Within PBEsol, 2H-copper aluminum oxide ((0001) in-plane biaxial strain of +2.4%) is found to have a strain energy per atom of 11.10 meV per atom and a half-trace of the in-plane stress tensor (compression negative) of 7.462 GPa.
Within SCC-DFTB (tight binding), R8 silicon (#148) (biaxially strained by +2% in the (0001) plane, cell otherwise fixed) is found to have a strain energy per atom of 11.03 meV per atom and a half-trace of the in-plane stress tensor (compression negative) of 4.657 GPa.
Within r²SCAN, a sheet of GaSbSe3 (+3% biaxial strain in its plane) is found to have a strain energy per atom of 17.47 meV per atom and a mean in-plane 2D stress (positive = tensile) of 4.068 N/m.
Within MACE-MPA-0 (machine-learned potential), SrLiSn (P63/mmc) (+1% biaxial strain in the (0001) plane) is found to have a strain energy per atom of 1.327 meV per atom and a half-trace of the in-plane stress tensor (compression negative) of 0.724 GPa.